{"compound": "Si(100)(2×1) with two F atoms per dimer (one on each Si)", "system": "etch step (*Si)2(*SiF)Si• + HCl(g) → (*Si)2(*SiF)SiCl + H(g) (the dangling bond taking Cl from HCl), in-plane cell area of 1.18 nm²", "method": "HSE06-D3(BJ)//r2SCAN+rVV10 with a ωB97M-V cluster correction", "remark": "r2SCAN+rVV10 missed its lab check on barriers; semilocal DFT tends to lower or remove radicals' barriers", "activation barrier (from the adsorbed state) [eV]": 1.14, "transition-state energy (relative to the separated reactants) [eV]": 0.86, "reverse barrier (from the adsorbed products) [eV]": 0.49, "overall barrier (largest rise from any state to a later one, desorption included) [eV]": 1.14}
{"compound": "H-terminated Si(001)-(2×1) except at the reaction site", "system": "reaction Si3H8(g) → Si2H5* + SiH3* (dissociative adsorption) at the two atoms of one dimer (bare Ge and bare Ge), surface supercell of 2.36 nm²", "method": "rev-vdW-DF2//r2SCAN+rVV10", "remark": "r2SCAN+rVV10 missed its lab check on barriers", "activation barrier (from the adsorbed state) [eV]": 0.42, "transition-state energy (relative to the separated reactants) [eV]": -0.14, "reverse barrier [eV]": 1.90, "overall barrier (largest rise from any state to a later one) [eV]": 0.42}